DFT results

r2SCAN+rVV10 on rescaled rev-vdW-DF2 geometries gives subsurface B interstitial in Mo(111) (B coverage of 1.9 atoms/nm², most favorable site 2.15 to 4.3 Å beneath the surface) (remark: the same calculation in rev-vdW-DF2 missed its lab check on pure metals) an absorption energy (B taken from gaseous BH3 minus 3/2 H2, negative if exothermic) of 0.44 eV and an energy relative to B on the surface of 1.67 eV.